DFT results

Q: What does hybrid DFT (HSE06) give for Na2ReN3 (Cmc21)?
A: The calculated energy gap is 2.70 eV.

Q: What does DFT (r2SCAN) give for Rb8K8Na7InAl8F48 (Fm-3m)?
A: The calculated energy gap is 4.86 eV.

Task: estimate the hybrid DFT (HSE06) result for trivanadium heptaoxide (V3O7) (C2/c).
Answer: calculated energy gap 1.68 eV

Task: estimate the hybrid DFT (HSE06) result for TlHfO(AsO4) (P2_1/c).
Answer: calculated energy gap 4.88 eV

Task: estimate the hybrid DFT (HSE06) result for Ba4PtSe3 (Pm-3m).
Answer: calculated energy gap 2.58 eV

Q: What does DFT (PBEsol) give for V6CN (P-1)?
A: The calculated energy gap is 0.00 eV.

Task: estimate the DFT (r2SCAN) result for Na3Li12MgTiV15O48 (P1) (no spin).
Answer: calculated energy gap 2.97 eV

Task: estimate the r²SCANh result for TiTa(PO4)3 (R3c).
Answer: calculated energy gap 4.42 eV

Task: estimate the DFT (r2SCAN) result for LaNb8O14 (Pbam).
Answer: calculated energy gap 0.00 eV

Task: estimate the GW (G₀W₀@r²SCAN) result for Hf2TiS6 (P-3m1) (start: r²SCAN).
Answer: calculated energy gap 1.46 eV

Task: estimate the hybrid DFT (HSE06) result for Lu2HfS5 (C2/m).
Answer: calculated energy gap 2.30 eV

Q: What does DFT (r2SCAN) give for Hf5Nb2C6O2 (R-3m)?
A: The calculated energy gap is 0.00 eV.

Task: estimate the r²SCANh result for Ni10Co5O16 (R-3m).
Answer: calculated energy gap 2.49 eV

Task: estimate the hybrid DFT (HSE06) result for Ba4Ag2As2SeS (P-3m1).
Answer: calculated energy gap 1.06 eV

Q: What does DFT (r2SCAN) give for PdIn2 (Fm-3m)?
A: The calculated energy gap is 0.00 eV.

Task: estimate the TASK result for LiBaMgGaSiN4 (P4_2).
Answer: calculated energy gap 3.75 eV

Q: What does hybrid DFT (HSE06) give for PbHg30Be8TcSe40 (P1)?
A: The calculated energy gap is 0.49 eV.

Task: estimate the DD-r²SCANH with spin-orbit coupling result for NaMoO3F (P21/m).
Answer: calculated energy gap 6.33 eV

Task: estimate the DFT (r2SCAN) result for YHfAu5 (P4/nmm).
Answer: calculated energy gap 0.00 eV

Task: estimate the hybrid DFT (HSE06) result for La5Nd3O12 (P3m1) (remark: 4f levels left out).
Answer: calculated energy gap 5.26 eV

Task: estimate the r²SCAN+rVV10 result for RhTeBr (Pmmn).
Answer: calculated energy gap 0.00 eV

Q: What does DFT (r2SCAN) give for Ba2Cu2HfTe5 (C2/m)?
A: The calculated energy gap is 0.00 eV.

Q: What does DFT (r2SCAN) give for Hf3GeB4 (P-6m2)?
A: The calculated energy gap is 0.00 eV.

Q: What does hybrid DFT (HSE06) give for Si9O17 (P31)?
A: The calculated energy gap is 3.52 eV.